First-principles data

A Zn atom (bonded to 4 O at 1.93 to 2.04 Å) (the higher in coupling of 2 such) in amorphous Ga-Zn-O with Ga:Zn = 1:2 (defect-free, quenched sample 4) was studied in r²SCAN with semicore states (remark: such values missed their lab check; a learned potential made the glass), where its C_Q (e²qQ/h) of ⁶⁷Zn equals 16.7 MHz.

A Zn atom (bonded to 4 O at 1.87 to 2.23 Å) in amorphous In-Ga-Zn oxide (In:Ga:Zn = 2:1:2) (defect-free, quenched sample 5) was studied in LAK on r²SCAN geometries (remark: such values missed their lab check; a learned potential made the glass), where its C_Q (e²qQ/h) of ⁶⁷Zn equals 32.0 MHz.

Within LAK on r²SCAN geometries, a Zn atom (bonded to 4 O; 3.89 Å from the defect) at an O vacancy holding two H (charge 0; as two H on metals; the missing O was bonded to 1 Ga and 3 Zn; nearest metals Ga at 1.6 Å, Zn at 2.1 Å, Zn at 2.2 Å, Zn at 3.0 Å and Zn at 3.5 Å) in amorphous Ga-Zn-O with Ga:Zn = 1:5 (remark: such values missed their lab check; a learned potential made the glass; includes a lasting rearrangement of the glass) is found to have a C_Q (e²qQ/h) of ⁶⁷Zn of 23.5 MHz.

A Zn atom (bonded to 4 O; 3.79 Å from the defect) at an O vacancy holding one H (charge +1; as H on metal; the missing O was bonded to 1 In, 1 Ga and 2 Zn; nearest metals Zn at 1.9 Å, Zn at 2.0 Å, Ga at 2.4 Å, In at 2.4 Å and Zn at 2.9 Å) in amorphous In-Ga-Zn oxide (In:Ga:Zn = 1:3:6) was studied in HSE06 on r²SCAN geometries (remark: such values missed their lab check; a learned potential made the glass), where its C_Q (e²qQ/h) of ⁶⁷Zn equals 24.2 MHz.

Within HSE06 on r²SCAN geometries, a Zn atom (bonded to 4 O; 3.58 Å from the defect) at an O vacancy (charge +2; the missing O was bonded to 3 Ga; nearest metals Ga at 2.5 Å, Ga at 3.3 Å, Zn at 3.3 Å, Zn at 3.4 Å and Ga at 3.5 Å) in amorphous Ga-Zn-O with Ga:Zn = 2:1 (remark: such values missed their lab check; a learned potential made the glass; includes a lasting rearrangement of the glass) is found to have a C_Q (e²qQ/h) of ⁶⁷Zn of -22.7 MHz.

A Zn atom (bonded to 4 O; 2.60 Å from the defect) at an O vacancy with one H 4.2 Å away (charge +1; as H on metal; the missing O was bonded to 3 In and 1 Zn; the metals nearest to the vacant site are In at 2.0 Å, In at 2.3 Å, In at 2.5 Å, Zn at 2.6 Å and Zn at 2.6 Å) in amorphous In-Zn oxide (In:Zn = 1:1) was studied in DFT (r2SCAN) (remark: such values missed their lab check; a learned potential made the glass; the sign means little, as η is near 1), where its C_Q (e²qQ/h) of ⁶⁷Zn equals -18.2 MHz and its electric field gradient asymmetry parameter equals 0.97.

Within LAK on r²SCAN geometries, a Zn atom (bonded to 4 O; 3.32 Å from the defect) at an O vacancy holding one H (charge -1; as H on metal; the missing O was bonded to 2 In and 2 Zn; nearest metals Zn at 1.8 Å, Zn at 2.0 Å, In at 2.3 Å, In at 2.7 Å and Zn at 3.4 Å) in amorphous In-Zn oxide (In:Zn = 1:5) (remark: such values missed their lab check; a learned potential made the glass; it may ionize in a larger cell; metals trap two of the electrons, and in HSE06 such forms are almost never as stable as charge +1) is found to have a C_Q (e²qQ/h) of ⁶⁷Zn of 31.5 MHz.

A Zn atom (bonded to 3 O; to 4 O without the defect; 2.68 Å from the defect) at an O vacancy (charge 0; the missing O was bonded to 1 In and 3 Zn; nearest metals In at 1.8 Å, Zn at 1.9 Å, Zn at 2.1 Å, Zn at 2.7 Å and Zn at 3.7 Å) in amorphous In-Ga-Zn oxide (In:Ga:Zn = 5:1:6) was studied in DFT (r2SCAN) (remark: such values missed their lab check; a learned potential made the glass), where its C_Q (e²qQ/h) of ⁶⁷Zn equals 54.5 MHz and its electric field gradient asymmetry parameter equals 0.49.

Within LAK on r²SCAN geometries, a Zn atom (bonded to 5 O at 2.02 to 2.16 Å) in amorphous mixed oxide of indium, gallium and zinc in the atomic proportions 1:4:1 (defect-free, quenched sample 7) (remark: such values missed their lab check; a learned potential made the glass) is found to have a C_Q (e²qQ/h) of ⁶⁷Zn of 22.5 MHz.

A Zn atom (bonded to 4 O at 1.90 to 2.06 Å) (the lower in coupling of 2 such) in amorphous Ga-Zn-O with Ga:Zn = 1:1 (defect-free, quenched sample 3) was studied in r²SCAN with semicore states (remark: such values missed their lab check; a learned potential made the glass), where its C_Q (e²qQ/h) of ⁶⁷Zn equals -27.3 MHz.

Within HSE06 on r²SCAN geometries, a Zn atom (bonded to 4 O; 3.67 Å from the defect) at an O vacancy holding one H (charge +1; as H on metal; the missing O was bonded to 1 In, 1 Ga and 2 Zn; nearest metals Zn at 1.8 Å, Zn at 1.9 Å, In at 2.2 Å, Ga at 2.3 Å and Zn at 3.4 Å) in amorphous mixed oxide of indium, gallium and zinc in the atomic proportions 2:1:3 (remark: such values missed their lab check; a learned potential made the glass) is found to have a C_Q (e²qQ/h) of ⁶⁷Zn of -30.9 MHz.

A Zn atom (bonded to 4 O; 3.51 Å from the defect) at an O vacancy (charge 0; the missing O was bonded to 2 In and 2 Zn; nearest metals Zn at 2.1 Å, Zn at 2.2 Å, In at 2.3 Å, In at 2.6 Å and Zn at 3.3 Å) in amorphous In-Zn-O with In:Zn = 1:2 was studied in LAK on r²SCAN geometries (remark: such values missed their lab check; a learned potential made the glass), where its C_Q (e²qQ/h) of ⁶⁷Zn equals -18.8 MHz.

Within HSE06 on r²SCAN geometries, a Zn atom (bonded to 4 O; 3.48 Å from the defect) at interstitial H (charge -1; as H on metal; nearest metals In at 1.8 Å, In at 1.9 Å, Zn at 2.6 Å, In at 3.2 Å and Zn at 3.5 Å) in amorphous In-Zn-O with In:Zn = 2:1 (remark: such values missed their lab check; a learned potential made the glass; usually not the lowest form at this charge) is found to have a C_Q (e²qQ/h) of ⁶⁷Zn of -13.6 MHz.

A Zn atom (bonded to 4 O; 3.81 Å from the defect) at an O vacancy (charge +2; the missing O was bonded to 1 Ga and 3 Zn; nearest metals Zn at 1.7 Å, Zn at 2.4 Å, Ga at 2.4 Å, Zn at 3.0 Å and Ga at 3.3 Å) in amorphous mixed oxide of indium, gallium and zinc in the atomic proportions 1:1:2 was studied in HSE06 on r²SCAN geometries (remark: such values missed their lab check; a learned potential made the glass; includes a lasting rearrangement of the glass), where its C_Q (e²qQ/h) of ⁶⁷Zn equals -14.1 MHz.

Within LAK on r²SCAN geometries, a Zn atom (bonded to 4 O; 3.54 Å from the defect) at interstitial H (charge +1; as a hydroxyl; nearest metals Zn at 2.4 Å, In at 2.5 Å, Zn at 2.5 Å, In at 2.6 Å and Zn at 3.0 Å) in amorphous In-Zn-O with In:Zn = 1:3 (remark: such values missed their lab check; a learned potential made the glass) is found to have a C_Q (e²qQ/h) of ⁶⁷Zn of 37.0 MHz.

Within LAK on r²SCAN geometries, a Zn atom (bonded to 4 O; 3.49 Å from the defect) at interstitial H (charge +1; as a hydroxyl; nearest metals Zn at 2.4 Å, Ga at 2.7 Å, Zn at 2.8 Å, Ga at 2.8 Å and Zn at 2.9 Å) in amorphous InGaZnO4 of low density (5.53 g/cm³) (remark: such values missed their lab check; a learned potential made the glass) is found to have a C_Q (e²qQ/h) of ⁶⁷Zn of 18.1 MHz.